bare Ru(0001), methanethiol adsorbed, 1.01 nm² cell by r2SCAN+rVV10 => d_min(S_molecule–Ru_surface) 2.31 Å, net molecular charge in the adsorbed state (Bader partitioning) 0.01 e